First-principles data

hybrid DFT (HSE06) gives substitutional germanium on the aluminum site adjacent to an aluminum-site vacancy (Ge_Al–V_Al) in wurtzite aluminum nitride (P6_3mc, hexagonal) (charge +1, spin 3/2, about Cs symmetry, nucleus: Al with 4 N at 1.87 to 1.88 Å, 1.88 Å from the atom with the most spin, mean of 2 alike) (remark: the isotropic part lacks core polarization) a principal ²⁷Al hyperfine value (smallest in size) of -8.57 MHz, a principal ²⁷Al hyperfine value (middle in size) of -9.81 MHz and a principal ²⁷Al hyperfine value (largest in size) of -9.90 MHz.
r²SCAN+rVV10 gives one Sc atom on free-standing monolayer 1H-MoTe2 with one Te vacancy in the upper face (remark: not checked against measurements) a barrier to pass through the sheet from where it lands (from above) of 3.39 eV and a barrier to pass through the sheet from where it lands (from below) of 0.35 eV.
rev-vdW-DF2 predicts that *CoCl → *Co + *Cl on the mixed Co/Si-terminated CoSi2(110) surface has a Co-Cl distance in the transition state (breaking bond) of 2.80 Å, a magnitude of the transition state's imaginary frequency (rigid slab) of 62 cm-1, a net Bader charge on the adsorbate in the transition state of -0.77 e and a zero-point correction to the forward barrier of 0.00 eV.
r²SCAN molecular dynamics gives one impact of a neutral 50 eV Ar atom on rearranged form of amorphous Si3N4 with F and NH (incident at 55° from the normal, on a line that passes 0.90 Å from H 0.7 Å above the top and 0.89 Å from N at the top, slab at 0 K, depths below the host's highest atom, negative above it) (remark: one trajectory, not a mean; a learned potential made the glass) a distance from the projectile to its nearest atom (at 0.8 fs) of 3.04 Å, a distance from the projectile to its nearest atom (at 5 fs) of 2.87 Å, a distance from the projectile to its nearest atom (at 9.2 fs) of 2.45 Å, a distance from the projectile to its nearest atom (at 13.4 fs) of 1.89 Å, a distance from the projectile to its nearest atom (at 17.7 fs) of 1.58 Å and a distance from the projectile to its nearest atom (at 21.9 fs) of 1.61 Å.
transition-state theory with Eckart tunneling on ωB97M-V//ωB97X-D3(BJ) gives the gas-phase ligand exchange TaH3Cp2 + Al(CH3)3 → TaH3(CH3)Cp + Al(CH3)2Cp (remark: not checked against measurements) a log10 of the rate constant in cm³ molecule⁻¹ s⁻¹ (100 °C, high-pressure limit) of -38.6, a log10 of the rate constant in cm³ molecule⁻¹ s⁻¹ (200 °C, high-pressure limit) of -33.7, a log10 of the rate constant in cm³ molecule⁻¹ s⁻¹ (300 °C, high-pressure limit) of -30.5 and a log10 of the rate constant in cm³ molecule⁻¹ s⁻¹ (400 °C, high-pressure limit) of -28.3.
HSE06+rVV10 on r²SCAN+rVV10 geometries predicts that single Pb atom on S-deficient freestanding monolayer 1T-SnS2, with a closest pair of S atoms removed from the top and bottom surfaces (remark: not checked against measurements) has a barrier to pass through the sheet from its deepest site of 2.07 eV.
HSE06-D3(BJ)//r²SCAN+rVV10 predicts that the reaction Hf(OCH3)3* + F* + CH3OH(g) → Hf(OCH3)4* + HF(g) at a top Hf atom (originally bonded to 6 F; already out on the surface, 6.3 Å from its lattice site) on fluorinated (-111) surface of monoclinic HfO2 with 18.3 F atoms per nm² (on a reconstructed surface, cell area 1.31 nm²) (remark: not checked against measurements; includes a rearrangement of the surface; the surface has many rebuilt forms, and lower ones may exist; the surface is metastable, as it has a lower form) has a reaction energy of the ligand's uptake of 0.19 eV.
PBEsol on r²SCAN geometries predicts that Sc migration by the vacancy mechanism in TaSi2 (P6222) (on Ta's site, paired with a vacancy of Ta) (remark: the same calculation in r2SCAN missed its lab check; an upper bound) has an activation energy of diffusion at a fixed vacancy concentration of 5.62 eV.
r²SCAN on rescaled RPBE geometries predicts that F at a vacancy trap site in cobalt (Co) (P6_3/mmc, hexagonal) (ferromagnetic phase, 9 Co in the first coordination shell of F) (remark: not checked against measurements; this functional tends to overestimate metals' moments) has a binding energy of interstitial F to the vacancy (positive if they attract, without zero-point energy) of 2.74 eV and a binding energy of interstitial F to the vacancy (positive if they attract, with zero-point energy from RPBE) of 2.79 eV.
r²SCAN+rVV10 gives the reaction O-H* + [Cu(iPr-amd)]2 → O-Cu2(iPr-amd)* + HiPr-amd (first ligand exchange; iPr-amd = N,N'-diisopropylacetamidinato) on α-cristobalite SiO2(101) surface with 4.9 single silanol groups/nm² (1.63 nm² supercell) (remark: not checked against measurements) an adsorption energy before reaction (negative if bound) of -1.68 eV, a reaction energy (from the separated reactants to the separated products) of 0.07 eV, a reaction energy (from the separated reactants to the separated products, at the best site found) of -0.03 eV, a reaction energy (from the separated reactants to the adsorbed products, before desorption) of -1.26 eV and a desorption energy of the gaseous product of 1.32 eV.
RPBE//r²SCAN+rVV10 gives the reaction Si-H* + InMe2(dmp) → Si-InMe(dmp)* + CH4 (ligand exchange on a hydrogen-ended surface; dmp = 3-dimethylaminopropyl) on Si(100)-2×1 slab with the dangling bond of every dimer atom saturated by one H (1.18 nm² supercell) (remark: not checked against measurements; includes a rearrangement after desorption) a desorption energy of the gaseous product of -0.63 eV.
DFT (r2SCAN) predicts that Zr diffusion along the coincident-site Cu(111)/TaN(0001) heterointerface (Ta-terminated, WC-type TaN) (coincidence-site match of 4:3 surface cells, θ = 30°, TaN strain -0.6%, -0.6%) (remark: this method missed its lab check; an idealized interface) has an energy of the substitutional Zr above the most stable state of Zr there of 0.00 eV and an energy of the pair of substitutional Zr and a vacancy on Cu sites above the most stable state of Zr there of 0.11 eV.
DFT (r2SCAN) predicts that a Zn atom (bonded to 4 O; 3.73 Å from the defect) at an O vacancy (charge 0; the missing O was bonded to 1 In and 3 Zn; nearest metals Zn at 1.5 Å, Zn at 2.0 Å, Zn at 2.4 Å, In at 2.5 Å and Zn at 3.1 Å) in In-Zn-O in the amorphous phase (In:Zn at. ratio 1:5) (remark: such values missed their lab check; a learned potential made the glass) has a quadrupole coupling C_Q of ⁶⁷Zn of 13.1 MHz and a field-gradient asymmetry η of 0.84.
DFT (r2SCAN) gives crystalline BP (F-43m) containing 6.25 S_P impurities per hundred P sites (2.7×10²¹ cm⁻³) (periodically repeated neutral dopants, lattice constants fixed at the undoped r2SCAN values, no SOC) (remark: not checked against measurements) a shift of the valence band edge on doping (aligned at the host's cores) of -0.158 eV, a spectral weight kept by the valence band edge of 98 %, a share of the valence band edge on S of 2.3 %, a shift of the conduction band edge on doping (aligned at the host's cores) of -0.146 eV, a spectral weight kept by the conduction band edge of 97 % and a share of the conduction band edge on S of 6.4 %.
r²SCAN+rVV10 gives an isolated Os adatom on Cu(111) a distance to the nearest Cu atom (at the easiest hop's saddle) of 2.38 Å, a height above the clean surface's outermost atom (at the easiest hop's saddle) of 1.82 Å, a Bader charge (at the easiest hop's saddle) of -0.12 e and a magnitude of its Hirshfeld spin moment (at the easiest hop's saddle) of 2.68 μB.
HSE06-D3(BJ)//r²SCAN+rVV10 gives the reaction O-H* + BCl3 → O-BCl2* + HCl (first ligand exchange) on hydroxylated wz-ZnO(10-10) surface bearing 3.0 terminal and 3.0 bridging OH plus 3.0 H2O per nm² (1.34 nm² surface cell) (remark: r2SCAN+rVV10 missed its lab check on barriers; other bonds change too; the path ends above the lowest product, and the step's own rise may be far lower; the products lie above the transition state; the saddle covers only part of the step) an overall barrier (largest rise from any state to a later one, desorption included) of 1.17 eV.
HSE06 ΔSCF predicts that a Si atom (bonded to 3 Si at 2.35 to 2.55 Å and 1 Ge at 2.47 Å; 2.1 Å from the defect's centre; 7.8 Å into the Si0.75Ge0.25 from the interface) at a Si vacancy (charge -2; 8.9 Å into the Si0.75Ge0.25 from the interface) in a stack of SiO2 on (001)-oriented Si0.75Ge0.25 strained to match the silicon lattice (remark: atoms' shifts narrowly missed their lab check; one small model of the interface; the alloy is an ordered stand-in; the frozen core made Si's shifts 12% too large in test molecules) has a core-level Si 2p binding-energy shift (relative to the same atom without the defect) of -0.86 eV.
r²SCAN+rVV10 predicts that rock salt ZnO with Se on 4.17% of the anion sites (relaxed lattice, Zn48O46Se2 simulation cell) (remark: not checked against measurements) has a lattice constant a of 4.310 Å.
hybrid DFT (HSE06) predicts that substitutional yttrium on the zirconium site adjacent to a hydrogen interstitial defect (Y_Zr–H_i) in baddeleyite (zirconium oxide) (charge +1, spin 1/2, about C1 symmetry, nucleus: O with 2 Zr at 2.03 to 2.10 Å and 1 Y at 2.16 Å, 2.74 Å from the atom with the most spin) (remark: a lower, rearranged state exists) has an isotropic ¹⁷O hyperfine coupling a of -2.34 MHz, an axial ¹⁷O hyperfine coupling b (A∥ = a + 2b) of -2.49 MHz, a net spin on the atom (in its Voronoi cell) of 0.013 electrons and a net p spin on the atom (in its PAW sphere) of 0.012 electrons.
r²SCAN+rVV10 gives polar orthorhombic (Pca21) Hf0.5Zr0.5O2 with Ga on 12.5% of the cation sites and compensating vacancies on 3.12% of the O sites ((001) film at -2% biaxial strain, one quasi-random Hf14Zr14Ga4O62 cell, uniform polarization reversal with oxygen crossing the cation planes, through Pbcm) (remark: this method missed its lab check; includes an atom's hop to another site; real films switch at far lower fields) an intrinsic coercive field from the path's steepest slope (forward) of 13.8 MV/cm and an intrinsic coercive field from the path's steepest slope (backward) of 11.3 MV/cm.
ωB97M-V/SMD//B3LYP-D4 gives the aqueous oxidation of the Si-Si bond of SiF2-Si on an edge of a ten-atom cage cut from silicon and capped with H, as on a (100) face (a cluster model of silicon) by ClO⁻ (3 further explicit waters, etchant at 1 mol/L, one-step oxidation) (remark: this method missed its lab check) an electronic energy of the reactant complex relative to the separated reactants of -43.2 kJ/mol, an electronic energy of the transition state relative to the separated reactants (2 Si-O bonds form, Si-Si breaks and O-Cl breaks) of -34.3 kJ/mol and an electronic energy of the product complex relative to the separated reactants of -555.7 kJ/mol.
HSE06 on r²SCAN geometries gives an In atom (bonded to 6 O at 2.02 to 2.36 Å) in amorphous In-Ga-Zn oxide (In:Ga:Zn = 10:1:1) (defect-free, quenched sample 5) (remark: such values missed their lab check, which had only other elements; a learned potential made the glass) a quadrupole coupling C_Q of ¹¹⁵In of -330 MHz.
B2GP-PLYP-D3(BJ)//ωB97X-D3(BJ) gives the gas-phase dissociation LaCp2(SH) → LaCp(SH) + Cp (remark: not checked against measurements) a bond dissociation energy at 0 K of 4.65 eV.
DFT (r2SCAN) gives an O atom (bonded to 2 In and 1 Ga; to 3 In and 1 Ga without the defect; 3.95 Å from the defect) at interstitial H (charge -1; as a hydroxyl; nearest metals In at 2.5 Å, In at 2.6 Å, In at 2.8 Å, In at 3.0 Å and In at 3.3 Å) in In-Ga-O in the amorphous phase (In:Ga at. ratio 3:1) (remark: such values missed their lab check; a learned potential made the glass; it may ionize in a larger cell; metals trap two of the electrons, and in HSE06 such forms are almost never as stable as charge +1) a quadrupole coupling C_Q of ¹⁷O of 4.32 MHz and a field-gradient asymmetry η of 0.67.
transition-state theory with Eckart tunneling on ωB97M-V//ωB97X-D3(BJ) gives the gas-phase protolysis SiH(N(CH3)2)3 + HCl → SiHCl(N(CH3)2)2 + HN(CH3)2 (remark: this method missed its lab check on rates; overstated, as the saddle lies below the reactants) a log10 of the reaction probability per collision (100 °C, high-pressure limit) of -5.9, a log10 of the reaction probability per collision (200 °C, high-pressure limit) of -5.7, a log10 of the reaction probability per collision (300 °C, high-pressure limit) of -5.5 and a log10 of the reaction probability per collision (400 °C, high-pressure limit) of -5.4.
DFT (r2SCAN) predicts that a Zn atom (bonded to 4 O; 3.66 Å from the defect) at an O vacancy (charge 0; the missing O was bonded to 2 Ga and 1 Zn; nearest metals Ga at 1.2 Å, Ga at 1.6 Å, Zn at 2.1 Å, Zn at 2.8 Å and Ga at 3.2 Å) in Ga-Zn-O in the amorphous phase (Ga:Zn at. ratio 1:1) (remark: not checked against measurements; a learned potential made the glass; with the core hole its sign may differ) has an initial-state Zn 1s binding-energy shift (relative to its element's mean in the defect-free film) of -0.03 eV and an initial-state Zn 1s binding-energy shift (relative to the same atom without the defect) of 0.00 eV.
HSE06 ΔSCF on r²SCAN+rVV10 geometries gives an O atom (bonded to H and C; donating an H bond to O) of intact adsorbed EtCOOH on OH-terminated anatase TiO2(001) (4.7 terminal OH nm⁻²) (adsorbate coverage of 0.78 per nm²) (remark: the real surface's full reconstruction is left out) a core-level O 1s binding energy (from the vacuum level of the adsorbate-free surface, calibrated to one measured line) of 538.52 eV and a core-level O 1s binding-energy shift (relative to the substrate's own line) of 2.76 eV.
ωB97X-D3(BJ) gives the gas-phase reaction NbF3I2 + HI → NbF2I3 + HF a Nb-F distance (reacting bond in the first reactant) of 1.87 Å, a Nb-F Mayer bond order (reacting bond in the first reactant) of 0.97, a Hirshfeld charge on the Nb in the first reactant of 0.82 e, a H-I distance (reacting bond in the second reactant) of 1.61 Å and a H-I Mayer bond order (reacting bond in the second reactant) of 0.99.
rev-vdW-DF2 gives RhCl(PF3)/Rh(100) (remark: this method missed its lab check) a formation energy (against Rh(s), HCl(g), HF(g), PH3(g) and H2(g)) of -3.63 eV.
r²SCAN with HSE06 band edges predicts that substitutional manganese on the boron site (Mn_B) in c-boron nitride (remark: this method missed its lab check) has a highest stable charge of 2 e and a lowest stable charge of -1 e.
RPBE on r²SCAN geometries gives Cd on Cu's site in CuAl2 (I4/mcm) (remark: not checked against measurements) a solution energy (against bulk Cd and bulk Cu) of 1.65 eV.
HSE06 on r²SCAN geometries gives the 108 O atoms in amorphous In-Ga oxide (In:Ga = 1:2) (defect-free, quenched sample 4) (remark: such values missed their lab check; a learned potential made the glass) a mean size of the quadrupole coupling C_Q of ¹⁷O (over all) of 4.68 MHz, a mean size of the quadrupole coupling C_Q of ¹⁷O (over the 79 bonded to 3 metals) of 5.35 MHz and a mean size of the quadrupole coupling C_Q of ¹⁷O (over the 27 bonded to 4 metals) of 2.61 MHz.